Calculated properties

Compound, Theory, Remark, Log10 of the rate per molecule in s⁻¹ under 100 Pa of the co-reactant (200 °C), Log10 of the rate per molecule in s⁻¹ under 100 Pa of the co-reactant (300 °C), Log10 of the rate per molecule in s⁻¹ under 100 Pa of the co-reactant (400 °C)
gas-phase reaction Sn(tBu)(NMe2)3 + NH3 → Sn(tBu)(NH2)(NMe2)2 + HNMe2, transition-state theory on CCSD(T)//PBE0-D3(BJ), not checked against measurements; the barrier from the reactants' complex may be much higher, -3.6, -2.6, -1.8
gas-phase reaction Se(NEtMe)2 + H2O → Se(NEtMe)(OH) + HNEtMe, transition-state theory on PBE0-D3(BJ), not checked against measurements; the barrier from the reactants' complex may be much higher, -10.5, -8.3, -6.8
the gas-phase reaction HfCp2Cl2 + H2O → HfCp2Cl(OH) + HCl, transition-state theory on r2SCAN-D4//PBE0-D3(BJ), not checked against measurements; the saddle lies below the separated products; the barrier from the reactants' complex may be much higher, -0.5, -0.1, 0.3
gas-phase reaction AsMe3 + NH3 → AsMe2(NH2) + CH4, transition-state theory on ωB97M(2)//PBE0-D3(BJ), not checked against measurements; the barrier from the reactants' complex may be much higher, -25.9, -20.8, -17.1
gas-phase reaction ZrMe4 + H2O → ZrMe3(OH) + CH4, transition-state theory on CCSD(T)//PBE0-D3(BJ), not checked against measurements; the reactants first form a complex; the barrier from the reactants' complex may be much higher, 3.9, 3.8, 3.7
gas-phase reaction SeI2 + NH3 → SeI(NH2) + HI, transition-state theory on r2SCAN-D4//PBE0-D3(BJ), not checked against measurements; the saddle lies below the separated products; the barrier from the reactants' complex may be much higher, -3.7, -2.6, -1.9
gas-phase reaction GaEt3 + H2S → GaEt2(SH) + C2H6, transition-state theory on ωB97M-V//PBE0-D3(BJ), not checked against measurements; the barrier from the reactants' complex may be much higher, -2.8, -1.9, -1.2
gas-phase reaction SiMe3(NEt2) + HF → SiMe3F + HNEt2, transition-state theory on ωB97M-V//PBE0-D3(BJ), not checked against measurements; the barrier from the reactants' complex may be much higher, 0.5, 0.8, 0.9